Calculated properties

formula, system, method, remark, result
"AlMe2Cl adsorbed on bare tetragonal SrTiO3(001), TiO2-ended", "coverage 0.83 per nm², intact", r²SCAN+rVV10, "not checked against measurements; partly dissociated, with a bond stretched by over 18%; the real surface's reconstruction is left out; at best metastable, as a reacted form is lower in r2SCAN+rVV10", adsorption energy (against half a free [AlMe2Cl]2 molecule) -2.13 eV
"AlMe2Cl adsorbed on diamond(100)-(2×1), with one H on each dimer atom", "coverage 0.99 per nm², intact", rev-vdW-DF2//r²SCAN+rVV10, not checked against measurements, adsorption energy (against half a free [AlMe2Cl]2 molecule) 0.24 eV
"AlMe3 adsorbed on bare Ge(100), with buckled dimers (p(2×2))", "coverage 0.78 per nm², intact", RPBE-D3//r²SCAN+rVV10, "the same calculation in r2SCAN+rVV10 missed its lab check; at best metastable, as a reacted form is lower in r2SCAN+rVV10", adsorption energy (against half a free Al2Me6 molecule) -0.05 eV
AlCl₃ on an unpassivated rutile GeO₂(110) surface, "coverage 0.93 per nm², intact", rev-vdW-DF2//r²SCAN+rVV10, not checked against measurements; depends on the slab's thickness, adsorption energy (against half a free Al2Cl6 molecule) -1.65 eV
BH3 adsorbed on bare Mo(110), "coverage 0.89 per nm², intact", rev-vdW-DF2, the same calculation in r2SCAN+rVV10 missed its lab check, adsorption energy (against half a free B2H6 molecule) -1.95 eV
"adsorbed AlCl₃ on hydroxylated alpha-Al₂O₃(0001), 15.3 bridging OH/nm²", "coverage 0.73 per nm², intact", ωB97M-V//r²SCAN+rVV10, not checked against measurements, adsorption energy (against half a free Al2Cl6 molecule) -1.90 eV
F/Ru(0001), "1.7 F atoms/nm², most stable site", RPBE on rescaled rev-vdW-DF2 geometries, the same calculation in rev-vdW-DF2 missed its lab check on pure metals, "adsorption energy (F taken from gaseous HF minus ½ H2, negative if exothermic) -0.13 eV"
one Ar atom on free-standing graphene with a six-atom hole (one ring) whose 6 rim atoms each carry one H, -, rev-vdW-DF2 on r²SCAN+rVV10 geometries, r2SCAN+rVV10 missed its lab check on the few such cases measured, "adsorption energy (in its physisorption well, negative if bound) -0.113 eV"
"one H₂ on free-standing 1L h-BN with a ring hexavacancy (6 edge atoms, one H each)", -, rev-vdW-DF2 on r²SCAN+rVV10 geometries, r2SCAN+rVV10 missed its lab check on the few such cases measured, "adsorption energy (in its physisorption well, negative if bound) -0.054 eV"
O adsorbed on Al/Ir-terminated IrAl(110), "2.0 O atoms/nm², most stable site", BEEF-vdW on rescaled rev-vdW-DF2 geometries, the same calculation in rev-vdW-DF2 missed its lab check on pure metals, "adsorption energy (O taken from gaseous H2O minus H2, negative if exothermic) -0.32 eV"
AlN(101̄0) surface without adsorbates, "reaction GaCH3(g) → GaCH3* (adsorption of a growth species), 1.23 nm² cell", HSE06-D3(BJ)//r²SCAN+rVV10, not checked against measurements, adsorption energy (negative if bound) -2.54 eV
Al(CH3)3 adsorbed on Si(100)-(2×1) with each dimer atom bonded to a single Cl, "coverage 0.85 per nm², intact", HSE06-D3//r²SCAN+rVV10, "not checked against measurements; at best metastable, as a reacted form is lower in r2SCAN+rVV10", adsorption energy (against half a free Al2Me6 molecule) 0.09 eV